Simulation summary

crystal & symmetry & system & functional & remark & result \\
\hline
cyclo[C(CHCH$_2$)CHCHCHCH]* + O* → cyclo[C(CHCH)CHCHCHCH]* + OH* on Ru(0001) & - & - & RPBE//rev-vdW-DF2 & - & E$_a$ relative to separately adsorbed reactants 1.65 eV \\
Al2O3 on Al0.25Ga0.75N(0001) & - & O atom (bonded to 3 Al at 1.71 to 1.87 Å; 2.7 Å from the defect's centre; 5.2 Å into the amorphous Al2O3 from the interface at the Ga face (0001) of Al0.25Ga0.75N) at an O vacancy (charge +1; spin moment 1 μB; 3.2 Å into the amorphous Al2O3 from the interface at the N face (000-1) of Al0.25Ga0.75N) in a stack & PBEsol ΔSCF on HSE06 geometries & atoms' shifts narrowly missed their lab check; one small model of the interface; the glass has partly ordered; the mean of any spin-split line & O 1s core-level shift relative to the same atom in the defect-free structure 0.64 eV \\
gaseous HfF3(NMe2) & - & name: (dimethylamido)trifluorohafnium & ωB97M-V//ωB97X-D3(BJ) & - & N 2p character of the orbital vacated on vertical ionization 66 %; H 1s character of the orbital vacated on vertical ionization 18 %; Hf 5d character of the orbital vacated on vertical ionization 8 %; C 2p character of the orbital vacated on vertical ionization 4 %; √⟨r²⟩ of the orbital emptied upon vertical ionization 1.5 Å \\
glassy Ga$_2$O$_3$ & - & O atom (bonded to 3 Ga; 3.46 Å from the defect) at interstitial H (charge -1; as a hydroxyl; nearest metals Ga at 2.4 Å, Ga at 2.7 Å, Ga at 2.8 Å, Ga at 2.9 Å and Ga at 3.1 Å) & r2SCAN & not checked against measurements; a learned potential made the glass; metals trap two of the electrons, and in HSE06 such forms are almost never as stable as charge +1; without the cell's charged background, about 0.2 eV higher per unit of positive charge; with the core hole its sign may differ & initial-state contribution to the O 1s binding energy shift from the average over O atoms in the defect-free film -0.63 eV; initial-state chemical shift of the O 1s XPS binding energy from the same atom's defect-free value 0.00 eV \\
MoSi$_2$(10$\bar{1}$1) surface reaction SiHBr* → SiBr* + H* (hexagonal crystal structure, Si-terminated slab) & - & - & optB88-vdW//rev-vdW-DF2 & the same calculation in rev-vdW-DF2 missed its lab check & activation barrier relative to the adsorbed reactant 0.19 eV \\
gaseous SnCl3(OEt)⁻ & - & doublet, anion of: trichloro(ethoxo)tin & ωB97X-D3(BJ) & - & shortest distance from the central tin atom to a ligand chlorine atom 2.415 Å; longest Sn(center)–Cl(ligand) distance 2.512 Å; Sn–O interatomic distance 1.981 Å; smallest Cl–Sn–Cl bond angle 103 °; largest Cl–Sn–Cl bond angle 147 °; smallest Cl–Sn–O bond angle 94 ° \\
reaction CCH$_2$CH$_2$CHCCH$_2$CHC* + O* → CCH$_2$CH$_2$CCCH$_2$CHC* + OH* on the Ir(211) surface & - & - & harmonic transition-state theory on RPBE//rev-vdW-DF2 & - & log₁₀(k$_1$/s⁻¹), forward step, per site with θ = 1 for each adsorbed reactant, T = 200 °C -1.7; log₁₀(k$_1$/s⁻¹), forward step, per site with θ = 1 for each adsorbed reactant, T = 300 °C 0.9; log₁₀(k$_1$/s⁻¹), forward step, per site with θ = 1 for each adsorbed reactant, T = 400 °C 2.7; lg(k$_{rev}$/s⁻¹) at 300 °C, site-normalised, unit coverages -4.4 \\
reaction Mo(C6H6)* + O* → Mo* + cyclo[CH(O)CHCHCHCHCH]* on Mo(321) & - & - & r²SCAN+rVV10//rev-vdW-DF2 & this method puts whole depositions too far uphill & ΔE$_r$ (each adsorbed species calculated separately) 1.82 eV \\
AlH2(CH3) adsorbed on Al/Ir-terminated IrAl(110) & - & - & optB88-vdW//rev-vdW-DF2 & the same calculation in rev-vdW-DF2 missed its lab check; a bond is so stretched that an adsorbate may be little more than its pieces & adsorption energy (negative values indicate binding) -3.61 eV; formation energy with Al(s), CH$_4$(g) and H$_2$(g) as reference states -2.20 eV \\
wurtzite ZnO & P63mc & Li on Zn's site next to Si on Zn's site, charge +1, atom: O with 1 Si at 1.64 Å, 2 Zn at 2.06 Å and 1 Li at 2.22 Å, 1.6 Å from the defect & r²SCAN ΔSCF & such values missed their lab check & O 1s core-level shift (CLS) referenced to the ideal bulk crystal 1.45 eV; O 1s initial-state CLS vs. defect-free bulk 0.86 eV; final-state relaxation contribution to the O 1s BE shift from the perfect-lattice value 0.59 eV \\
the gas-phase oxidative addition Ir(CH2CHCH2)(CO)2 + SiH2Cl2 → IrH(CH2CHCH2)(SiHCl2)(CO)2 & - & - & ωB97X-D3(BJ) & - & product Si-H distance for the bond that was broken 2.51 Å; Si–H Mayer bond order in the product (broken bond) 0.12; newly formed Ir–Si bond distance in the product 2.33 Å; Mayer bond order of the new Ir-Si bond in the product 0.78; newly formed Ir–H bond distance in the product 1.62 Å; Mayer bond order of the new Ir-H bond in the product 0.75 \\
In-Ga-Zn oxide (amorphous, 1:3:6 metal atomic ratio) & - & Ga atom (bonded to 4 O; 3.28 Å from the defect) at interstitial H (charge -1; as a hydroxyl; nearest metals Zn at 2.5 Å, Zn at 2.6 Å, In at 2.7 Å, Ga at 3.0 Å and Zn at 3.0 Å) & LAK on r²SCAN geometries & such values missed their lab check; a learned potential made the glass; it may ionize in a larger cell; metals trap two of the electrons, and in HSE06 such forms are almost never as stable as charge +1; includes a lasting rearrangement of the glass & C_Q(⁷¹Ga) 19.1 MHz \\
indium(III) nitride (InN) & - & $\mathrm{Na_{i}}$ center & r2SCAN & - & QTAIM charge of the Na atom with the defect in the +1 charge state 0.80 e \\
bare W(110) substrate & - & ordered monolayer of the carboxylic acid C13H10O2 (R-COOH → RCOO* + ½ H2, R = biphenyl-4-yl), 4.04 molecules/nm², 2 per cell & r²SCAN+rVV10 on rev-vdW-DF2 geometries & this kind of calculation missed its lab check; such changes were mostly too negative & overlayer-induced change in work function ΔW -2.04 eV \\
the aqueous cleavage of the Ge-Si bond of Ge(OH)2F-SiH3 (a cluster model of SiGe) by OH⁻ & - & 3 further explicit waters, etchant at 1 mol/L, associative path & B3LYP-D4/C-PCM & this method missed its lab check; ωB97M-V's barriers for Ge and SiGe are far above those from measured etch rates & Gibbs free energy rise ΔG (25 °C, between the two barrier-defining points of ωB97M-V) 130.6 kJ mol⁻¹ \\
amorphous InGaZnO4 of low density (5.53 g/cm³) & - & O atom (bonded to 1 In and 2 Ga; 2.97 Å from the defect) at an O vacancy holding one H (charge -1; as H on metal; the missing O was bonded to 2 In and 1 Ga; nearest metals Ga at 2.0 Å, In at 2.6 Å, In at 2.9 Å, Ga at 2.9 Å and Zn at 3.3 Å) & r2SCAN & such values missed their lab check; a learned potential made the glass; metals trap two of the electrons, and in HSE06 such forms are almost never as stable as charge +1 & ¹⁷O NMR quadrupolar coupling parameter C_Q 4.84 MHz; asymmetry η$_Q$ of the quadrupole coupling tensor 0.73 \\